amorphous Hf2Si2O5N2, reaction Hf-N + HCl → Hf-Cl + H-N of one molecule with one Hf-N bond, at one 2.06 Å bond picked for a low product, with the attacked Hf bonded to 5 O and 1 N, and the leaving N to 1 Si and 2 Hf at angles of 100° and 120° to the bond, before the molecule comes / r²SCAN+rVV10 (remark: a learned potential made the glass) / Bader charge on Hf at the site of attack 2.60 e / AIM charge on the departing nitrogen atom -1.96 e